According to r2SCAN ΔSCF on r2SCAN+rVV10 geometries, a surface Cu atom (bonded to H and 9 Cu; 0.1 Å above the adsorbate-free surface's top heavy atom; one of 3 alike) beside the adsorbed product of the step aniline → NHPh* + H* (aniline dissociates at a bond to H) on clean Cu(111) surface (surface coverage 1.14 nm⁻²) (remark: its lab check passed, but had no case like this; the product may have lower forms) has a Cu 2p3/2 core-level binding energy relative to EF (calibrated against one experimental peak) of 932.71 eV, a Cu 2p3/2 binding energy shift relative to the substrate peak of -0.09 eV, an initial-state component of the Cu 2p3/2 binding energy shift with respect to the substrate line of -0.12 eV and a ΔBE_final(Cu 2p3/2) vs. substrate peak of 0.03 eV.